DFT results

With DFT (PBEsol), we obtain for ordered Sn0.5Ge0.5SiC (No. 25) (2 + 2 superlattice) a formation energy from the elements of 0.47 eV/atom.